Calculations on the (110) facet of CoNiZnGe (F-43m) (8.1 Å film) with HSE12s (remark: doubtful: it includes the strain energy of another functional's geometry) yield a surface energy of 1.09 J m-2. Calculations on the (100) facet of TbPd₂Ge₂ (I4/mmm) (8.4 Å film) with DFT (r2SCAN) yield a surface energy of 1.36 J m-2. Calculations on the (100) facet of orthorhombic gersdorffite (NiAsS) (11.2 Å film) with hybrid DFT (HSE06) (remark: doubtful: it includes the strain energy of another functional's geometry) yield a surface energy of 0.31 J m-2. Calculations on the (10-10) facet of HfPtGe (P-62m) (5.8 Å film) with HISS (remark: doubtful: it includes the strain energy of another functional's geometry) yield a surface energy of 2.42 J m-2. Calculations on the (100) facet of PdGaAl (I4mm) (5.0 Å film) with SevenNet-l3i5 (machine-learned potential) yield a surface energy of 1.12 J m-2. With DFT (r2SCAN), we obtain for the (10-10) facet of ScRu₃Sn₂ (P-3m1) (7.8 Å film) a surface energy of 2.10 J m-2. With DFT (r2SCAN), we obtain for the (11-20) surface of Al4PAs3 (P3m1) (7.9 Å film) a surface energy of 0.79 J m-2. With DFT (r2SCAN), we obtain for the (100) facet of Ta₄Rh₅ (I4/mmm) (4.2 Å film) a surface energy of 2.89 J m-2.